Calculated properties

[DFT-r2SCAN] Sr₂EuTaO₆ (R3̄) (remark: the magnetic order is undecided): net spin moment = 0.60 μB per atom
[r2SCAN+rVV10] CoNb₂S₄ (Pc): net spin moment = 0.00 μB per atom
[r2SCAN+rVV10] PbBiSe2Br (C2/m): net spin moment = 0.00 μB per atom
[r2SCAN+U+rVV10] Cr2O3F (Amm2): net spin moment = 0.83 μB per atom
[r2SCAN+rVV10] Cs6OI2 (Fm-3m): net spin moment = 0.00 μB per atom
[DFT-r2SCAN] TlBC₄N₄ (I4₁/a): net spin moment = 0.00 μB per atom
[r2SCAN+U] Cs2MnVI6 (Fm-3m): net spin moment = 0.80 μB per atom
[r2SCANh] Na₃ScO₂(N₃)₂ (R3̄m): net spin moment = 0.00 μB per atom
[DFT-r2SCAN] Fe₃Co₃Ge₂ (Pn3̄m): net spin moment = 1.39 μB per atom
[r2SCAN+rVV10] ScBr₃ (R3̄c): net spin moment = 0.00 μB per atom
[DFT-r2SCAN] MnNi₂Be₂ (I4mm): net spin moment = 0.00 μB per atom
[DFT-PBE] BPO4 (Pc): net spin moment = 0.00 μB per atom